## gas-phase dissociation Si(tBu)Cl3 → SiCl3 + tBu
CCSD(T)//ωB97X-D3(BJ) results
remark: not checked against measurements
0 K bond dissociation energy: 3.76 eV

## gas-phase dissociation W(CO)5(thf) → W(CO)4(thf) + CO, thf: tetrahydrofuran
r2SCAN-D4//ωB97X-D3(BJ) results
remark: not checked against measurements
0 K bond dissociation energy: 1.80 eV

## the gas-phase dissociation MoO2Cl(NMe2) → MoO2(NMe2) + Cl
CCSD(T)//ωB97X-D3(BJ) results
remark: not checked against measurements; some of this molecule's thresholds have a large triples correction
0 K bond dissociation energy: 4.33 eV

## gas-phase dissociation Fe(chd)(CO)3 → Fe(chd)(CO)2 + CO, chd: 1,3-cyclohexadiene
PBE0-D3(BJ)//ωB97X-D3(BJ) results
remark: not checked against measurements; a ground state's spin is unsure
0 K bond dissociation energy: 2.03 eV

## gas-phase dissociation AsCl2(NHtBu) → AsCl(NHtBu) + Cl
CCSD(T)//ωB97X-D3(BJ) results
remark: not checked against measurements
0 K bond dissociation energy: 3.31 eV

## gas-phase dissociation BMe2(dmae) → BMe2 + dmae, dmae: 2-dimethylaminoethoxo
PBE0-D3(BJ)//ωB97X-D3(BJ) results
remark: not checked against measurements
0 K bond dissociation energy: 5.60 eV

## the gas-phase dissociation MnCp(CO)(N2) → Mn(CO)(N2) + Cp
ωB97M-V//ωB97X-D3(BJ) results
remark: not checked against measurements; a ground state's spin is unsure
0 K bond dissociation energy: 3.65 eV

## the gas-phase dissociation AuMe(PF3) → AuMe + PF3
CCSD(T)//ωB97X-D3(BJ) results
remark: not checked against measurements
0 K bond dissociation energy: 1.42 eV

## SiCl2(py) → SiCl2 + py in the gas phase, py: pyridine
CCSD(T)//ωB97X-D3(BJ) results
remark: not checked against measurements
0 K bond dissociation energy: 1.04 eV

## the gas-phase dissociation Ti(OMe)3(OSiMe3) → Ti(OMe)2(OSiMe3) + OCH3
PBE0-D3(BJ)//ωB97X-D3(BJ) results
remark: not checked against measurements
0 K bond dissociation energy: 3.89 eV

## the gas-phase dissociation GaBr3(SMe2) → GaBr2(SMe2) + Br
CCSD(T)//ωB97X-D3(BJ) results
remark: not checked against measurements
0 K bond dissociation energy: 3.79 eV

## gas-phase dissociation GeCl2(NMe3) → GeCl2 + NMe3
CCSD(T)//ωB97X-D3(BJ) results
remark: not checked against measurements
0 K bond dissociation energy: 1.22 eV